{"compound": "gas-phase proton-transfer reaction TaF5 + N2H4 → Ta(NH2NH)F4 + HF", "method": "PBE0-D3(BJ)//ωB97X-D3(BJ)", "remark": "the same calculation in ωB97M-V missed its lab check on activation energies; the saddle lies below the separated products", "activation enthalpy at 298 K (from separated reactants, singlet path) [kJ/mol]": 8.8}
{"compound": "gas-phase reaction ZrCl3(NHtBu) → ZrCl3(NH2) + Me2C=CH2", "method": "ωB97M(2)//PBE0-D3(BJ)", "remark": "not checked against measurements", "activation enthalpy at 298 K (one step) [kJ/mol]": 259.9}
{"compound": "the gas-phase silylation TaCl5 + SiH4 → Ta(SiH3)Cl4 + HCl", "method": "PW6B95-D3(BJ)//ωB97X-D3(BJ)", "remark": "not checked against measurements", "activation enthalpy at 298 K (from separated reactants, singlet path) [kJ/mol]": 137.6}
{"compound": "gas-phase ligand exchange MoH2Cp2 + SiH2I2 → MoHCp2I + SiH3I", "method": "PW6B95-D3(BJ)//ωB97X-D3(BJ)", "remark": "not checked against measurements; part of the path wasn't followed, so the barrier may be higher", "activation enthalpy at 298 K (from separated reactants, singlet path) [kJ/mol]": 76.7}
{"compound": "gas-phase oxidative addition of NH3 to Co(CO)3 to form CoH(NH2)(CO)3", "method": "CCSD(T)//ωB97X-D3(BJ)", "remark": "the same calculation in ωB97M-V missed its lab check on activation energies; a large T1 diagnostic; its basis overbinds saddles with such heavy atoms, so the barrier is probably too low", "activation enthalpy at 298 K (from separated reactants, doublet path) [kJ/mol]": 56.2}
{"compound": "the gas-phase reaction HfCpCl3 + SiH3NHSiH3 → Hf(N(SiH3)2)Cl3 + CpH", "system": "second reactant: a molecular model of an imide bridge; surface modeled: silicon nitride", "method": "r²SCAN-D4//ωB97X-D3(BJ)", "remark": "not checked against measurements; another of the model's groups binds in the highest saddle, which may lie too low", "activation enthalpy at 298 K (from separated reactants, singlet path) [kJ/mol]": 100.5}
{"compound": "gas-phase proton-transfer reaction Ir(CH2CHCH2)(CO)3 + HI → IrI(CO)3 + CH3CHCH2", "method": "PW6B95-D3(BJ)//ωB97X-D3(BJ)", "remark": "the same calculation in ωB97M-V missed its lab check on activation energies; part of the path wasn't followed, so the barrier may be higher", "activation enthalpy at 298 K (from separated reactants, singlet path) [kJ/mol]": 20.6}
{"compound": "the gas-phase silylation TiF4 + SiHCl3 → Ti(SiCl3)F3 + HF", "method": "PW6B95-D3(BJ)//ωB97X-D3(BJ)", "remark": "not checked against measurements", "activation enthalpy at 298 K (from separated reactants, singlet path) [kJ/mol]": 212.5}